Simulation summary

At the DFT (r2SCAN) level, rhombohedral LaAu₄In₃ in R3̄m shows a C11 of 140 GPa, a C12 of 78.9 GPa, a C13 of 69.1 GPa, a C33 of 64.2 GPa, a C44 of 18.9 GPa and a C14 of -15.7 GPa.
According to DFT (r2SCAN), trigonal NaLiPbF₆ in P3̄1c has a ∂E_g/∂p of -2.5 meV/GPa, a calculated dE_g/d ln V of 0.08 eV and a hydrostatic bulk modulus of 32.9 GPa.
At the hybrid DFT (HSE06) level, tetragonal SnMoO₄ in I4₁md shows a calculated minimum direct band gap of 1.03 eV.
At the DFT (r2SCAN) level, tetragonal TaNbSn in I4mm shows a D(E_F) of 0.39 per eV per atom.
According to DFT (r2SCAN), monoclinic Hf₂AlSi in P2₁/m has an interband contribution to ε_2 at 3 eV of 14 and an interband contribution to ε_2 at 5 eV of 11.
At the DFT (r2SCAN) level, monoclinic CoNi₅ in C2/m shows a C44 of 61.7 GPa, a C55 of 136 GPa, a C66 of 142 GPa, a C15 of -33.6 GPa, a C25 of 19.5 GPa and a C35 of 12.2 GPa.
At the r²SCAN+U level, tetragonal Pr₂NiO₄ in P4₂/ncm shows a largest sphere-integrated spin magnetic moment (4f moments omitted) of 1.61 μB, an average spin splitting within 1 eV below the valence band maximum of 0.007 eV, an avg. spin splitting (CBM to CBM + 1 eV) of 0.004 eV and an energy of the most stable non-altermagnetic spin configuration with respect to the most stable altermagnetic one of 0.0 meV per magnetic atom.
At the DFT (r2SCAN) level, orthorhombic Nb₂CoSi₂ in Immm shows a 400–700 nm absorption cross section per volume of a sphere in water in the small-particle limit of 13 μm²/μm³ and a 700–1350 nm absorption cross section per volume of a sphere in water in the small-particle limit of 4.7 μm²/μm³.
At the r²SCAN+U level, monoclinic CaMo₂O₄ in Cm shows an energy separation between the spin-up and spin-down valence band maxima of 0.19 eV and a fully spin-polarised energy range at the bottom of the conduction band of 0.33 eV.
According to DFT (r2SCAN), tetragonal TiNb₄Ir₅ in P4/mmm has a titanium 3d density of states at the Fermi energy per eV per titanium atom of 0.69, a niobium 4d density of states at the Fermi energy per eV per niobium atom of 0.91 and an iridium 5d density of states at the Fermi energy per eV per iridium atom of 0.36.
According to DFT (r2SCAN), trigonal Ti₂FeCo₃ in P3̄m1 has a titanium 3d density of states at the Fermi energy per eV per titanium atom of 0.69, an iron 3d density of states at the Fermi energy per eV per iron atom of 0.30 and a cobalt 3d density of states at the Fermi energy per eV per cobalt atom of 0.18.
At the r²SCAN+rVV10 level, rhombohedral BaCaN in R3m shows a barium 5d density of states at the Fermi energy per eV per barium atom of 0.37, a calcium 3d density of states at the Fermi energy per eV per calcium atom of 0.19 and a nitrogen 2p density of states at the Fermi energy per eV per nitrogen atom of 0.10.
According to DFT (r2SCAN), YZr5Ru6 in Cmmm has a 400–700 nm absorption cross section per volume of a sphere in water in the small-particle limit of 11 μm²/μm³ and a 700–1350 nm absorption cross section per volume of a sphere in water in the small-particle limit of 4.5 μm²/μm³.
According to DFT (r2SCAN), hexagonal La₂NiPdP₂ in P6̄m2 has a bulk resistivity times mean free path along the axis where the product is largest of 85.7 ×10⁻¹⁶ Ω m².
At the DFT (r2SCAN) level, monoclinic La₂Os₂Ge₂C in C2/m shows a position of the reflectivity dip of 440 nm and a R_min at the reflectivity dip of 42 %.
At the r²SCAN+rVV10 level, monoclinic C₁₁H₁₆O₂S₅ in P2₁ shows a S 3p electron count per atom (filled states) of 3.9 and a centroid of the occupied S 3p PDOS (E_VBM = 0) of -2.79 eV.
At the DFT (r2SCAN) level, tetragonal Sc₂MgZn₃ in P4/mmm shows an interband contribution to ε_2 at 3 eV of 12 and an interband contribution to ε_2 at 5 eV of 6.5.
At the r²SCAN with spin–orbit coupling level, monoclinic Li₃RaP₂ in C2/m shows an E_g (r2SCAN+SOC) of 0.76 eV.
At the DFT (r2SCAN) level, monoclinic CuAu₆Zn₃ in P2₁/m shows a bulk resistivity times mean free path along the axis where the product is largest of 14.1 ×10⁻¹⁶ Ω m².
At the DFT (r2SCAN) level, O3-NaScO₂ shows a Pugh's ductility index (B/G) of 1.44, a speed of sound (longitudinal) of 7.87 km/s, a transverse acoustic velocity of 4.73 km/s, an average elastic wave velocity v_m of 5.23 km/s, a Debye temperature T_D of 687 K and a minimum lattice thermal conductivity of 1.9 W/m·K.
According to DFT (r2SCAN), orthorhombic MgNi₅B₂ in Immm has a nickel 3d density of states at the Fermi energy per eV per nickel atom of 0.51 and a boron 2p density of states at the Fermi energy per eV per boron atom of 0.19.
At the DFT (r2SCAN) level, Ba2ZnOsO6 in Fm-3m shows an avg. Bader vol. (Ba) of 21.0 Å^3, an avg. Bader vol. (Zn) of 8.6 Å^3, an avg. Bader vol. (Os) of 9.8 Å^3 and an avg. Bader vol. (O) of 12.0 Å^3.
According to DFT (r2SCAN), tetragonal Pd₆PtCu₂ in P4₂/mnm has a closest Pd–Cu contact distance of 2.71 Å, a closest Pd–Pd contact distance of 2.71 Å and a closest Pd–Pt contact distance of 2.71 Å.
At the DFT (r2SCAN) level, orthorhombic Fe₃Pt in Pmmm shows a magnetic moment of 2.32 μ_B/atom. As measured, Fe3Pt (Cu3Au (L1_2) type, ordered, Pm-3m) has a saturation moment per atom of 2.2 μB (extrapolated to 0 K, magnetization).
According to DFT (r2SCAN), CrPd12Ag3 in P4/mmm has a Cr 3d electron count per atom (filled states) of 4.8, a mean energy of the filled chromium 3d states measured from the Fermi level of -1.79 eV, a Pd 4d electron count per atom (filled states) of 9.3, a mean energy of the filled palladium 4d states measured from the Fermi level of -2.40 eV, an Ag 4d electron count per atom (filled states) of 9.8 and a mean energy of the filled silver 4d states measured from the Fermi level of -4.23 eV.
According to DFT (r2SCAN), rhombohedral LaRhPd₂Al₄ in R3̄m has a V_zz(La) of 4.94 ×10²¹ V/m², an asymmetry parameter η of the La EFG tensor of 0.00, an absolute value of eQV_zz/h at the lanthanum nucleus of 24.6 MHz, a highest nuclear quadrupole resonance frequency of lanthanum of 5.27 MHz, a V_zz(Rh) of 0.97 ×10²¹ V/m² and an asymmetry parameter η of the Rh EFG tensor of 0.00.
According to DFT (r2SCAN), orthorhombic CuAuGa₂ in Imm2 has an unscreened plasma energy of the conduction electrons of 5.98 eV, a minimum unscreened plasma energy over polarizations of 5.49 eV, an energy of the lowest-lying plasmon of 13.95 eV, a LSPR quality factor −ε′/ε″ (λ = 633 nm) of 0.26, a total solar absorptance of an opaque surface of 32 % and a visible light transmittance of a 10 nm film of 12 %.
At the r²SCAN+rVV10 level, triclinic ZnInF₅·7H₂O in P1̄ shows a Zn 3d electron count per atom (filled states) of 10, a centroid of the occupied Zn 3d PDOS (E_VBM = 0) of -2.87 eV, an In 5s electron count per atom (filled states) of 0.4, a centroid of the occupied In 5s PDOS (E_VBM = 0) of -5.29 eV, an In 5p electron count per atom (filled states) of 0.6 and a centroid of the occupied In 5p PDOS (E_VBM = 0) of -3.58 eV.
According to DFT (r2SCAN), cubic Ca₃Cu₄Zn₄ in I4̄3m has a CIELAB lightness L* of 83, a CIE a* of 9, a b* coordinate in CIELAB colour space of 7 and a metric chroma C*_ab of 11.
At the r²SCAN+rVV10 shifted to the HSE06 gap level, monoclinic NaZn₂GaCl₆ in C2/c shows a refractive index at 36° from [001] at a wavelength of 589 nm of 1.81, an index of refraction at 44° to the a-axis for a wavelength of 589 nm of 1.84 and a refractive index n_b at 589 nm of 1.85.
At the DFT (r2SCAN) level, tetragonal NpMn₂Si₂ in I4/mmm shows a V_zz(Mn) of -1.64 ×10²¹ V/m², an asymmetry parameter η of the Mn EFG tensor of 0.50, an absolute value of eQV_zz/h at the manganese nucleus of 13.1 MHz, a highest nuclear quadrupole resonance frequency of manganese of 3.75 MHz, a V_zz(Si) of 1.78 ×10²¹ V/m² and an asymmetry parameter η of the Si EFG tensor of 0.18.
At the DFT (r2SCAN) level, orthorhombic YbRhIn₄ in Pmma shows a volume per atom of 22.6 Å3/atom.